Sc2PtSb (space group Amm2) by r2SCAN → states at the Fermi level 0.38 per eV per atom
CrHfB₂ (space group Amm2) by r2SCAN → states at the Fermi level 0.072 per eV per atom